First-principles data

Formula  Space group  Method  Remark  Result  experiment
Na2PdCl6  P2_1/c  r2SCAN  -  effective mass of electrons along the crystallographic b axis 2.0 mₑ; m_e* at 6° from [10−1] 3.1 mₑ; electron effective mass m* along a direction tilted 25° from the reciprocal axis a* 3.3 mₑ  -
Dy4Zn5Ge6  Cmc21  r2SCAN  -  ⟨q_Bader⟩(Dy) 1.56 e; ⟨q_Bader⟩(Zn) 0.12 e; ⟨q_Bader⟩(Ge) -1.14 e  -
TiVIrAl  F-43m  r2SCAN  -  linear pressure coefficient of E_g -8.2 meV/GPa; calculated bandgap volume deformation potential α_V 1.57 eV; calculated logarithmic volume derivative of the minimum direct bandgap 1.59 eV; normalized volume derivative of the magnetic moment, (V/M)(dM/dV) 0.28; bulk modulus 193 GPa  -
PrBi2O4I  P4/mmm  r2SCAN  4f levels left out  linear pressure coefficient of E_g 93.1 meV/GPa; calculated bandgap volume deformation potential α_V -5.73 eV; bulk modulus 61.6 GPa  -
BaAl2O4  Ama2  r2SCAN shifted to the HSE06 gap  -  refractive index extrapolated to infinite wavelength 1.67; electronic contribution to the dielectric constant 2.77; n(589 nm) 1.68; long-wavelength refractive-index anisotropy 0.010; birefringence value (Δn) at λ = 589 nm 0.011; ν_d 57  BaAl2O4 (P63): refractive index 1.683 (at 589 nm)
RbYHgO3  P2_1/m  HSE06  -  calculated smallest direct band-gap energy E_g,dir 3.76 eV; calculated band gap including spin-orbit coupling 3.67 eV; calculated min. direct gap (incl. SOC) 3.71 eV  -
HfPd6Zn5  Cmmm  r2SCAN  -  optical dielectric constant (real part, 633 nm) 0.27; optical dielectric constant (imaginary part, 633 nm) 20  -
Sr2RhIr3Sb4  P-4m2  r2SCAN  -  magnitude of the spin contribution to the rhodium magnetic moment in the presence of SOC 0.29 μB; total spin magnetic moment with spin-orbit coupling 0.49 μB per formula unit  -
La3MgIn  C2/m  r2SCAN  -  enthalpy of formation -0.28 eV atom⁻¹  -
Cu2AlS3  Cc  r2SCAN  -  enthalpy of formation -0.75 eV atom⁻¹  -
C14H10FNO2  P21  r2SCAN+rVV10 shifted to the HSE06 gap  -  refractive index n at 36° from [100] (λ = 589 nm) 1.54; n_b(589 nm) 2.10; index of refraction at 589 nm for light polarized 32° from the c-axis 2.17  -
Na2HfGeSe4  P2/m  r2SCAN shifted to the HSE06 gap  -  refractive index extrapolated to infinite wavelength 2.96; electronic contribution to the dielectric constant 8.75; n(589 nm) 3.86; long-wavelength refractive-index anisotropy 0.646; birefringence value (Δn) at λ = 589 nm 1.697; direct absorption onset at α = 1 μm⁻¹ 1.96 eV  -
Cs2KMg2H7  I4/mmm  r2SCAN shifted to the HSE06 gap  -  refractive index at 589 nm (E ⊥ c) 1.88; refractive index n_c at 589 nm 1.86  -
Y8Si3PTe4  R-3m  r2SCAN+rVV10  -  avg. Bader vol. (Y) 16.4 Å3; avg. Bader vol. (Si) 35.0 Å3; avg. Bader vol. (P) 32.9 Å3; avg. Bader vol. (Te) 40.2 Å3  -
Cs2CaTa2O7  I4/mmm  r2SCAN  -  electron band mass 0.48 mₑ  -
Ti5Ta2Co2Zn  P4/mbm  r2SCAN  -  average interband dielectric loss factor ε″ over the 800–2500 nm band 41  -
TlYVCl6  P-31c  HSE06  -  calculated VBM–CBM gap 4.01 eV  -
Sc4Te5S  C2/m  r2SCAN+rVV10  -  electron occupation of the 3d subshell per scandium atom 1.7; Sc 3d-band center vs. E_F (occupied states) -2.64 eV; electron occupation of the 5s subshell per tellurium atom 1.8; Te 5s-band center vs. E_F (occupied states) -10.84 eV; electron occupation of the 5p subshell per tellurium atom 4.6; Te 5p-band center vs. E_F (occupied states) -2.37 eV  -
Mg30NiMnO32  P4/mmm  r2SCAN+U shifted to the HSE06 gap  -  direct absorption onset at α = 1 μm⁻¹ 4.25 eV; calculated absorption onset relative to the band gap 0.04 eV; direct absorption onset at α = 10 μm⁻¹ 6.99 eV; α_dir(589 nm) 0.00 per μm; η_max of an ideal 0.5 μm thick solar cell (direct transitions only) 0.0 %  -
GdZnGa  P6_3/mmc  r2SCAN  -  N(E_F) 0.52 per eV per atom  -
BaSn2Ge2  I4/mmm  r2SCAN  elastically unstable  second-order elastic constant C11 56.4 GPa; second-order elastic constant C12 40.9 GPa; second-order elastic constant C13 37.7 GPa; second-order elastic constant C33 60.0 GPa; second-order elastic constant C44 -5.3 GPa; second-order elastic constant C66 1.7 GPa  -
Zr2SeS3  C2/m  r2SCAN+rVV10  -  effective mass of holes in the b direction 0.48 mₑ; hole band mass in a direction inclined at 16° to [100] 0.75 mₑ; effective mass of holes at 16° to the ab-plane normal 0.89 mₑ  -
SrSbF7  P-1  r2SCAN  -  ratio of bulk modulus to shear modulus 2.54; P-wave velocity V_P 3.55 km s⁻¹; transverse elastic wave velocity v_t 1.81 km s⁻¹; average sound velocity 2.02 km s⁻¹; T_Debye 245 K; lower limit of lattice thermal conductivity 0.66 W/(m·K)  -
Ba2ThMoO6  I4/m  r2SCAN+U shifted to the HSE06 gap  -  refractive index at 589 nm (E ⊥ c) 2.25; refractive index n_c at 589 nm 2.23  -